Computed values

crystal & symmetry & system & theory & remark & result \\
\hline
Sn2CGe & R3m & In substitutional on Sn (In(Sn)) (3-fold site), 1 in every 14 substituted & PBEsol & - & electronic density of states near the Fermi level (within about 0.4 eV) 0.179 states/eV per atom \\
InB2PAs2 & P3m1 & C substitutional on B (C(B)) (next to 4 As), 1 in every 8 substituted & PBEsol & - & electronic density of states near the Fermi level (within about 0.4 eV) 0.180 states/eV per atom \\
Sn2S2SeTe & P1 & Br substitutional on S (Br(S)) (site 4 of 4), 1 in every 8 substituted & rVV10 & - & electronic density of states near the Fermi level (within about 0.4 eV) 0.334 states/eV per atom \\
C15 TaV2 & Fd-3m & Mo substituting for Ta, 1 in 8 & r2SCAN & doubtful & electronic density of states near the Fermi level (within about 0.4 eV) 0.881 states/eV per atom \\
Ru3IrO8 & P2/m & N substitutional on O (N(O)) (site 4 of 4), 12.5% N doping & r2SCAN & - & electronic density of states near the Fermi level (within about 0.4 eV) 0.515 states/eV per atom \\
CuZnO2 & P3m1 & N substitutional on O (N(O)) (site 2 of 6), 1 in every 18 substituted & LDA & - & electronic density of states near the Fermi level (within about 0.4 eV) 0.750 states/eV per atom \\
HfTaCN & R3m & neutral C-on-N antisite, 28-atom cell & PBE & - & electronic density of states near the Fermi level (within about 0.4 eV) 0.271 states/eV per atom \\
Ti3Co3Ge2Si & P3 & - & AM05 & - & electronic density of states near the Fermi level (within about 0.4 eV) 0.743 states/eV per atom \\
TaVWN3 & P-6 & - & revTPSS & - & electronic density of states near the Fermi level (within about 0.4 eV) 0.556 states/eV per atom \\
HfZrTi2Si4 & P-1 & In substitutional on Si (In(Si)) (next to 1 Hf, 2 Si, 4 Ti and 2 Zr), 1 in every 16 substituted & WC & - & electronic density of states near the Fermi level (within about 0.4 eV) 0.399 states/eV per atom \\
Pt3NiSi4 & Pmc21 & - & r2SCAN & - & electronic density of states near the Fermi level (within about 0.4 eV) 0.257 states/eV per atom \\
W2Mo3Si3 & C2/c & Ge substitutional on Si (Ge(Si)) (next to 4 Mo, 2 Si and 4 W), 1 in every 12 substituted & PBEsol & - & electronic density of states near the Fermi level (within about 0.4 eV) 0.588 states/eV per atom \\
ordered Ta0.5Nb0.5N & P-6 & - & PBE & - & electronic density of states near the Fermi level (within about 0.4 eV) 0.136 states/eV per atom \\
CuGaGe2O6 & R3 & - & r2SCAN & - & electronic density of states near the Fermi level (within about 0.4 eV) 0.086 states/eV per atom \\
SnPbSi2Ge4 & Fmm2 & - & PBEsol & - & electronic density of states near the Fermi level (within about 0.4 eV) 0.080 states/eV per atom; mixing energy relative to SnSiGe2 and PbSiGe2 in the Pmm2 structure 0.986 meV/atom \\
Hf2Zr3TaN6 & P3m1 & - & PBE & - & electronic density of states near the Fermi level (within about 0.4 eV) 0.292 states/eV per atom \\
MoGeSi & I4mm & - & PBE & - & electronic density of states near the Fermi level (within about 0.4 eV) 0.176 states/eV per atom \\
Au2InSnSb2 & R3m & neutral Au-on-Sn antisite (Au(Sn)), 24-atom supercell & PBEsol & - & electronic density of states near the Fermi level (within about 0.4 eV) 0.405 states/eV per atom \\
Hf2ZrSe4Te2 & C2/m & Sb substituting for Se (next to 2 Hf and 1 Zr), 8.33% Sb & PBE+D3(BJ) & - & electronic density of states near the Fermi level (within about 0.4 eV) 0.283 states/eV per atom \\
MgCu2-type SrAl2 & Fd-3m & neutral Al interstitial, 24-atom cell & PBE & - & electronic density of states near the Fermi level (within about 0.4 eV) 0.427 states/eV per atom \\
Sr2TiRuO6 & P4/mmm & N substituting for O (next to 2 Ru), 16.7% N & r2SCAN & - & electronic density of states near the Fermi level (within about 0.4 eV) 0.207 states/eV per atom; spin polarization around the Fermi energy -27.28 %; net spin magnetisation per cell 0.562 μB; max. atomic spin moment ms 0.306 μB \\
SnGe & P3m1 & Pb substituting for Ge (site 1 of 3), 1 in 12 & PBEsol & - & electronic density of states near the Fermi level (within about 0.4 eV) 0.162 states/eV per atom \\
NbWSe2Te2 & P3m1 & Mo substitutional on W (Mo(W)), 1 in every 4 substituted & optB88-vdW & doubtful & electronic density of states near the Fermi level (within about 0.4 eV) 0.455 states/eV per atom \\
SnGeSi & P3m1 & - & r²SCAN+SOC & - & electronic density of states near the Fermi level (within about 0.4 eV) 0.045 states/eV per atom \\